Simulation summary

formula  system  method  remark  lowest principal component of the activation elastic dipole tensor, transition state minus the orientation average of the ground state (positive if the crystal expands) [eV]  intermediate principal value of the saddle-point elastic dipole tensor relative to the orientation-averaged ground state (positive = expansive) [eV]  maximum eigenvalue of the elastic dipole difference P_saddle − ⟨Pgs⟩, with ⟨ ⟩ the average over orientations (positive = expansive) [eV]
zinc-blende silicon carbide  vacancy-mediated Ge diffusion on the Si sublattice, path: the lowest for long-range travel, charge 0  DFT-HSE06  not checked against measurements  5.1  12.3  31.0